Within the study of a defect (r2SCAN, against HSE06's band edges), the point defect H_i in Rh2SbScTeTi (P-4m2, tetragonal) is found to have a defect formation energy for a midgap Fermi level, minimized over the allowed atomic chemical potentials of 1.74 eV.

Within the study of a defect (r2SCAN, against HSE06's band edges, with one trapped carrier's self-interaction removed), the point defect Zr_Sc in BaClO3ScSr (P-421m, tetragonal) is found to have a defect formation energy for a midgap Fermi level, minimized over the allowed atomic chemical potentials of -1.16 eV.

Within the study of a defect (r2SCAN+rVV10, against HSE06's band edges), the point defect Si_P in Cl2P3Zn (P2, monoclinic) is found to have a defect formation energy for a midgap Fermi level, minimized over the allowed atomic chemical potentials of 1.87 eV.

N on O's site in Ca9Sb2(BO3)3As (P63/mcm) was studied in the study of a defect (r2SCAN, against HSE06's band edges, with one trapped carrier's self-interaction removed), where its defect formation energy for a midgap Fermi level, minimized over the allowed atomic chemical potentials equals 0.93 eV.

Within the study of a defect (r2SCAN, against HSE06's band edges), the point defect H_i in half-Heusler RhSbTi (F-43m, cubic) is found to have a defect formation energy for a midgap Fermi level, minimized over the allowed atomic chemical potentials of 1.72 eV and a formation energy of interstitial H⁺ with the Fermi level at the valence band maximum of 0.97 eV.

Within the study of a defect (r2SCAN, against HSE06's band edges), the point defect Cu_i in Ca2HfO6Ti (P21/c, monoclinic) is found to have a defect formation energy for a midgap Fermi level, minimized over the allowed atomic chemical potentials of 2.62 eV and a formation energy of interstitial Cu at mid-gap, referenced to elemental Cu of 2.62 eV.

Within the study of a defect (r2SCAN, against HSE06's band edges), the point defect Ni_Cu in chalcopyrite AlCuS2 is found to have a defect formation energy for a midgap Fermi level, minimized over the allowed atomic chemical potentials of 0.36 eV.

The point defect H_i in Ga3InO6 (P-1, triclinic) was studied in the study of a defect (r2SCAN, against HSE06's band edges), where its defect formation energy for a midgap Fermi level, minimized over the allowed atomic chemical potentials equals -0.38 eV.